Computed values

At the DFT-LDA level, a (110)-oriented surface of α-C2La (14.0 Å thick layer) shows an E_surf of 0.77 J/m2.
At the PBE0@PBE level, a sheet of BiSbTe3 (R3m, No. 160) (2-layer-thick film) shows a calculated minimum direct band gap of 1.188 eV.
According to PBEsol+D3(BJ), Ca2Ge2MgPb (P-4m2, No. 115) has a calculated energy band gap of 0.00 eV.
At the PBE+D3(BJ) level, P_Te (next to 3 W) in ordered W0.5Mo0.5Se1.5Te0.5 (P3m1, No. 156) (doped with 16.7% phosphorus) (remark: doubtful) shows a total spin moment ms of the cell of 0.104 μB and a max. atomic spin moment ms of 0.017 μB.
According to DFT-LDA, PbTe (Fm-3m, No. 225) has an a-axis length of 6.383 Å. Experiment gives it a = 6.44 Å (NaCl type (B1)).
At the DFT (PBE) level, a sheet of GaTe (R3m, No. 160) (4-layer-thick film) (remark: doubtful) shows an ionization energy of 4.64 eV. In the lab, GaTe (C2/m) shows an ionisation energy of 4.95 eV.
At the PET-MAD-S 1.6 (machine-learned potential) level, Si2Sn (Imm2, No. 44) shows an average volume per atom of 24.7 Å³ per atom.
According to PBE+rVV10L, a sheet of BrPPt2 (R3m, No. 160) (2-layer-thick film) (remark: doubtful) has a CBM depth below vacuum of 5.38 eV.
At the vdW-DF-C09 level, the (001) surface of FeB-type MnB (Pnma) (6.1 Å film) shows a density of electronic states g(E) within roughly 0.2 eV on either side of the Fermi level of 0.790 states/eV per atom, an electron spin polarization in an energy window around EF of 28.54 % and a max. atomic spin moment ms of 2.283 μB.
According to DFT (PBE), a sheet of MoPdS6Ti (Cm, No. 8) (3-layer-thick film) has a density of electronic states g(E) within roughly 0.2 eV on either side of the Fermi level of 0.219 states/eV per atom.
According to optB86b-vdW, ordered Hf0.5Zr0.5C (R-3m, No. 166) has a density of electronic states g(E) within roughly 0.4 eV on either side of the Fermi level of 0.156 states/eV per atom.
At the r2SCAN+SOC level, Sn_Nb (site 4 of 5) in N5Nb5TaZr2 (Pmm2, No. 25) (1/10 substitution) shows a density of electronic states g(E) within roughly 0.4 eV on either side of the Fermi level of 0.536 states/eV per atom.
At the r2SCAN meta-GGA level, the (11-20) surface of β-MoB2 (R-3m) (4.5 Å film) (remark: doubtful: it includes the strain energy of another functional's geometry) shows an E_surf of 3.07 J/m2.
According to PBE+D3(BJ), the (010) surface of AgCuAl2 (Cm) (7.4 Å film) (remark: doubtful) has a density of electronic states g(E) within roughly 0.2 eV on either side of the Fermi level of 0.258 states/eV per atom.
According to DFT (PBEsol), a neutral Si vacancy (next to 5 Ge, 4 Mo and 1 W) in WMoGe2Si2 (P4mm) (24-atom cell) has a mean outward NN displacement Δr around the defect of -0.033 Å and a maximum host-atom displacement Δr_max of 0.195 Å.
According to PBE+rVV10L, a neutral O vacancy (site 4 of 4) in Zr2GeSiO8 (Cmm2) (24-atom cell, from the pure elements) (remark: doubtful: it includes the strain energy of another functional's geometry) has a defect formation energy of 4.49 eV.
At the PBE0@PBE level, the (100) surface of HfZrO4 (Pmmn) (5.3 Å film) shows a CBM depth below vacuum of 1.07 eV.
At the BLYP level, a (11-20)-oriented surface of AsBrCuGa (R3m, No. 160) (8.1 Å thick layer) (remark: doubtful: it includes the strain energy of another functional's geometry) shows an E_surf of 0.21 J/m2.
According to DFT (PBE), Ru_Ir[0] (site 2 of 2) in Ir2O8RuTi (Pmmm, No. 47) (supercell of 24 atoms) has a density of electronic states g(E) within roughly 0.4 eV on either side of the Fermi level of 0.510 states/eV per atom, an electron spin polarization in an energy window around EF of -6.26 % and a max. atomic spin moment ms of 0.216 μB.
According to DFT (PBEsol), a (100)-oriented surface of tetragonal As2BaNi2 (I4/mmm, No. 139) (4.1 Å thick layer) has a density of electronic states g(E) within roughly 0.2 eV on either side of the Fermi level of 0.641 states/eV per atom.
At the DFT (PBE) level, C_N in N2NbZr (P-6m2, No. 187) (1/18 substitution) shows an a-axis length of 3.079 Å, a lattice constant c of 5.555 Å, a mean distance between the dopant and its 6 nearest neighbours of 2.247 Å and a volumetric strain based on volume per atom of 0.308 %.
According to SevenNet-l3i5 (machine-learned potential), S substituting for F in CaF2 (Fm-3m) (1 in 32) has a substitutional energy of 6.37 eV.
According to HSEsol, AuBr2IRb (P-1, No. 2) (remark: doubtful: it includes the strain energy of another functional's geometry) has an excess enthalpy over a mechanical mixture of C2/m RbAuI3 and C2/m RbAuBr3 of 0.693 meV per atom.
According to DFT (PBEsol), CoCuSn (P6_3/mmc, No. 194) has an average volume per atom of 13.9 Å³ per atom.